Simulation summary

Calculations on In-site-doped InSb (F-43m) with 9.0×10²⁰ Sn atoms per cm³ (6.25% of that sublattice) (periodically arranged neutral impurities, cell dimensions from r2SCAN+rVV10 for the undoped crystal, no spin-orbit interaction) with HSE06 on r²SCAN geometries (remark: this method missed its lab check) yield a rise of the absorption edge (undoped host with as many electrons in rigid bands) of 1.222 eV, an optical effective mass (undoped host with as many electrons in rigid bands) of 0.201 m_e and a unscreened plasma energy (undoped host with as many electrons in rigid bands) of 2.49 eV.

Calculations on Mn on Al's site in Ga7AlAs8 in F-43m (an ordered alloy) with DD-RSH-CAM (remark: spin-orbit coupling matters here, and is left out; may be too deep; less sure for a partly filled d or f shell; this method missed its lab check) yield a transition level above valence band (0/-1) of 0.27 eV and a transition level below conduction band (0/-1) of 1.44 eV.

Calculations on C_i at the Si-terminated core of the 90° Shockley partial of a basal-plane dislocation in SiC in P6_3mc (4H polytype, Burgers vector 1/3⟨1-100⟩, line along ⟨11-20⟩, glide plane (0001), core structure: glide set, with the single-period reconstruction, one defect per 12.3 Å of line) with dielectric-dependent r²SCAN hybrid on r²SCAN geometries (remark: the same calculation in r2SCAN missed its lab check in Si; may include the metastable core's own relaxation) yield a binding energy to the dislocation (positive if they attract, charge 0) of 3.88 eV.

Calculations on the reaction AsH2C(CH3)3(g) + CH3* → AsHC(CH3)3* + CH4(g) (exchange with a surface group; the molecule's H atom bonds to the surface group's C atom, and the rest of the molecule stays on the surface) at a surface Ga atom at the trench's edge on otherwise adsorbate-free β2(2×4) GaAs(001) (H* on an As next to the site, 2.55 nm² cell) with transition-state theory on HSE06-D3(BJ)//r²SCAN+rVV10 (remark: not checked against measurements) yield a log10 of the rate constant of crossing the barrier in s⁻¹ (from the adsorbed state, 400 °C) of 1.0, a log10 of the rate constant of crossing the barrier in s⁻¹ (from the adsorbed state, 550 °C) of 3.1 and a log10 of the rate constant of crossing the barrier in s⁻¹ (from the adsorbed state, 700 °C) of 4.5.

Calculations on the band of the Mo-O stretch of O bonded to Mo (one mode per cell) at the reacting site after the step MoO2Cl2 → MoO2Cl* + Cl* on β-Ga2O3(010) with no adsorbed species (simulation cell of 1.4 nm²) with r²SCAN+rVV10 (remark: not checked against measurements; other bonds also changed, which the equation doesn't show; the product may have lower forms) yield an infrared intensity (per cell, field normal to the surface) of 61 km/mol.

With r²SCAN on r²SCAN+rVV10 geometries, we obtain for γ-InSe:Zn (R3m) with 2% of In replaced by Zn (3.4 × 10^20 cm^-3) (layered bulk, q = 0 dopants in a periodic supercell, site adjacent to 3 Se and 1 In on the −z side of its layer, cell fixed at the host r2SCAN+rVV10 lattice, dopant site 3m, spin-orbit coupling not included) (remark: not checked against measurements; another form is close in energy, and other methods may prefer it) a dopant scattering potential for holes (rms matrix element times cell volume, between states 0.62 Å⁻¹ apart and 0.27 eV from the band edge) of 150 eV Å³.

Calculations on Au on Al's site in wurtzite AlN in P63mc (charge +2, spin 1, about C3v symmetry, nucleus: Au with 4 N at 2.07 to 2.10 Å, part of the defect, 2.09 Å from the atom with the most spin) with HSE06 hybrid DFT (remark: transition-metal guests' couplings missed their lab check; the orbital term is left out, and may be large) yield a principal ¹⁹⁷Au hyperfine value (smallest in size) of -85.1 MHz, a principal ¹⁹⁷Au hyperfine value (middle in size) of -85.1 MHz, a principal ¹⁹⁷Au hyperfine value (largest in size) of -129 MHz and a core-polarization part of the isotropic ¹⁹⁷Au hyperfine coupling of -26.1 MHz.

Calculations on the reaction Ga-O + NH3 → Ga-NH2 + H-O of one molecule with one Ga-O bond in a-InGaZnO4 (lowest-lying among such bonds considered) with r²SCAN+rVV10 (remark: barely checked against measurements; a learned potential made the glass; probably about 0.2 eV too low, to judge by coupled cluster on molecules; the search is unsure in glasses with a metal) yield a transition-state energy (relative to the free gas and the empty glass) of 0.17 eV.

With r²SCAN+rVV10 on rev-vdW-DF2 geometries, we obtain for an ordered monolayer of the phosphonic acid C8H19O3P (R-PO(OH)2 → RPO3* + H2, R = octyl) on bare Ag(111) (remark: this kind of calculation missed its lab check) a packing density with the lowest energy per molecule (out of 3.47, 3.97 and 4.63) of 3.47 molecules/nm².

Calculations on cleavage of iodine from surface-bound SiI3OCH3, with SiI2OCH3 and I both staying adsorbed, on NbSi2(10-12) terminated by silicon with harmonic transition-state theory on rev-vdW-DF2 (remark: this method missed its lab check on barriers; further bonds break past the saddle) yield a log10 of the forward rate constant in s⁻¹ (200 °C) of 12.5, a log10 of the forward rate constant in s⁻¹ (300 °C) of 12.6, a log10 of the forward rate constant in s⁻¹ (400 °C) of 12.7, a log10 of the backward rate constant in s⁻¹ (300 °C, per site at unit coverages) of -2.5 and a log10 of the reaction probability per collision from the gas (300 °C) of 0.0.

Calculations on gaseous MgH(OEt) (name: ethoxohydridomagnesium) with binary-encounter-Bethe (BEB) theory on G0W0 levels//ωB97X-D3(BJ) (remark: not checked against measurements) yield an electron-impact ionization rate coefficient (Maxwellian electrons, kT = 2 eV) of 3.5e-16 m³/s, an electron-impact ionization rate coefficient (Maxwellian electrons, kT = 3 eV) of 2.8e-15 m³/s, an electron-impact ionization rate coefficient (Maxwellian electrons, kT = 5 eV) of 1.7e-14 m³/s and an electron-impact ionization rate coefficient (Maxwellian electrons, kT = 10 eV) of 8.5e-14 m³/s.

With RPBE on rescaled r²SCAN geometries, we obtain for a free-standing wire, 0.61 nm across and running along [100], of Ru2Si in Pnma (12 atoms per unit cell, composition Ru8Si4, T = 300 K, transport along the wire axis) (remark: not checked against measurements; functionals differ widely on its moments; very sensitive to the Fermi level) a ballistic conductance (Fermi level shifted by -0.2 eV) of 2.31 G₀, a ballistic conductance (Fermi level shifted by -0.1 eV) of 2.78 G₀, a ballistic conductance (Fermi level shifted by +0.1 eV) of 1.17 G₀ and a ballistic conductance (Fermi level shifted by +0.2 eV) of 1.37 G₀.

With optB86b-vdW on r²SCAN geometries, we obtain for vacancy-mediated Y diffusion in TiSi in Pnma (substituting for Ti, with an Ti vacancy partner, cell setting b < c < a, rich conditions bounded by the elemental phases or by spontaneous vacancy formation, other compounds neglected) (remark: the same calculation in r2SCAN missed its lab check; diffusion in real samples may be far faster) an activation energy of diffusion with equilibrium vacancies (Ti-rich) of 6.42 eV and an activation energy of diffusion with equilibrium vacancies (Si-rich) of 4.87 eV.

Calculations on Cu migration by the interstitial mechanism in CoSi2 in Fm-3m with PBEsol on r²SCAN geometries (remark: not checked against measurements) yield an energy of the true interstitial above the lowest form, where it takes a host atom's site of 0.31 eV.

With r²SCAN+rVV10, we obtain for a single Sb adatom on the Au(100) surface a distance to the nearest Au atom (at the easiest hop's saddle) of 2.55 Å, a height above the clean surface's outermost atom (at the easiest hop's saddle) of 1.94 Å, a Bader charge (at the easiest hop's saddle) of 0.51 e and a magnitude of its Hirshfeld spin moment (at the easiest hop's saddle) of 0.00 μB.

Calculations on the homogeneous gas reaction in which Co(CO)3 oxidatively adds CH3OH to afford CoH(CH3O)(CO)3 with ωB97M-V//ωB97X-D3(BJ) (remark: this method missed its lab check on transition metals' reaction enthalpies; the path may end in a higher isomer of the product) yield a reaction enthalpy at 298 K of 28.6 kJ/mol, a Gibbs energy of reaction at 100 °C and 1 bar of 83.6 kJ/mol, a Gibbs energy of reaction at 200 °C and 1 bar of 98.8 kJ/mol, a Gibbs energy of reaction at 300 °C and 1 bar of 113.9 kJ/mol and a Gibbs energy of reaction at 400 °C and 1 bar of 128.7 kJ/mol.

Calculations on Mo on Ge's site in diamond-cubic Ge in Fd-3m (at the measured lattice, charge 0, spin 1, about Td symmetry, nucleus: Mo with 4 Ge at 2.48 to 2.49 Å, part of the defect and with the most spin) with PBEsol on HSE06 geometries yield a net spin on the atom (in its Voronoi cell) of 1.681 electrons.

With r2SCAN meta-GGA, we obtain for an O vacancy with added H and F near the interface of amorphous SiO2 on amorphous InGaZnO4 (3.3 Å into the amorphous InGaZnO4 from interface 1) (remark: one site in one model; this method missed its lab check) a O-H bond length (charge state +2) of 0.972 Å, a harmonic O-H stretch wavenumber (charge state +2) of 3590 cm-1, an anharmonic O-H stretch wavenumber (charge state +2) of 3362 cm-1, a harmonic O-D stretch wavenumber (charge state +2) of 2614 cm-1 and an anharmonic O-D stretch wavenumber (charge state +2) of 2493 cm-1.

Calculations on the recoil ejection of Hf from the surface of bare (-111)-oriented monoclinic HfO2 surface (kick 50° from the outward normal at a random open azimuth to the Hf atom, which has 6 Hf-O bonds to the surface and lies 0.91 Å below the highest atom, 1.31 nm² cell at 0 K, one trajectory after a recoil of 37.87 eV, the departing fragment being the kicked atoms with any ligands that hung on them, less any that have broken away) with r²SCAN molecular dynamics yield a kinetic energy of the departing fragment along the normal (at 113.16 fs) of 3.63 eV, a kinetic energy of the departing fragment along the normal (at 141.49 fs) of 2.07 eV, a kinetic energy of the departing fragment along the normal (at 176.2 fs) of 2.46 eV and a kinetic energy of the departing fragment along the normal (at 205.92 fs) of 2.35 eV.

Calculations on cubic SiC (3C, F-43m) with 3.12% of the carbon atoms replaced by titanium (1.5×10²¹ cm⁻³) (ordered doping, neutral 3m-symmetry centers, lattice parameters constrained to undoped r2SCAN values, excluding spin-orbit coupling) with TASK on r²SCAN geometries (remark: not checked against measurements; the conduction band edge is ill-defined) yield a shift on doping of the fourth-lowest level into which the conduction band edge splits of 0.961 eV and a spectral weight of the fourth-lowest level into which the conduction band edge splits of 7 %.

With r2SCAN meta-GGA, we obtain for cleavage along the (010) plane of ZrSi2 in Cmcm (C49 (axis setting c < a < b)) (remark: this method missed its lab check; leaves out plastic flow and lattice trapping) a Griffith mode-I fracture toughness (lowest over the crack front's directions) of 0.80 MPa m^0.5 and a Griffith mode-I fracture toughness (highest over the crack front's directions) of 0.81 MPa m^0.5.

With ωB97M-V//ωB97X-D3(BJ), we obtain for the product complex of the gas-phase protolysis Rh(EtCp)(CO)2 + CH3SH → Rh(CH3S)(CO)2 + EtCpH (singlet; EtCpH: 1-ethylcyclopentadiene) (remark: not checked against measurements) an enthalpy at 298 K relative to the separated reactants of 12.7 kJ/mol.

With r²SCAN+rVV10, we obtain for the reaction O-SiHMe2* + H2O → O-SiMe2(OH)* + H2 (co-reactant's ligand exchange; following O-H* + SiH2Me2 → O-SiHMe2* + H2; the grafted Si is bonded to one O of the surface) on (101) face of α-cristobalite (SiO2) bearing 4.9 single silanols (≡Si–OH) per square nanometre (simulation cell of area 1.63 nm²) a zero-point correction to the activation barrier (from the adsorbed state) of -0.08 eV, a zero-point correction to the transition-state energy (relative to the separated reactants) of 0.02 eV, a zero-point correction to the adsorption energy before reaction of 0.10 eV and a zero-point correction to the reaction energy (from the separated reactants to the separated products) of -0.11 eV.

With r2SCAN meta-GGA, we obtain for an interstitial Ag in OSG (SiCOH) (a quarter of bridging linkages CH2) (q = 0, mean over supercells) (remark: not checked against measurements; the glass is a bond-switching model) a barrier to migrate 10 Å from its lowest site of 0.35 eV.